DFT results

Hf2GaSb3 [P-4m2], neutral B interstitial, 24-atom cell, from the pure elements / DFT (PBEsol) / E_f: 1.25 eV